DFT results

At the SevenNet-l3i5 (machine-learned potential) level, CoIr<sub>2</sub>PdSi<sub>4</sub> in Pm, no. 6 shows a bulk modulus K of 169 GPa.